compound & system & method & closest Cl···W contact, Cl of the molecule to W of the surface [Å] & closest Hf···W contact, Hf of the molecule to W of the surface [Å] & height of the precursor Hf atom above the topmost heavy atom of the undisturbed layer [Å] & sum of the Bader net atomic charges over the adsorbed molecule [e] \\
\hline
pristine W(110) & HfCl4 adsorbed on a full inhibitor layer of 1,3-diisopropylimidazol-2-ylidene (bound by IiPr → C9H15N2* + ½ H2; 1.3 per nm²), A = 1.48 nm² per cell & r²SCAN+rVV10 & 2.55 & 2.75 & -2.3 & -0.91 \\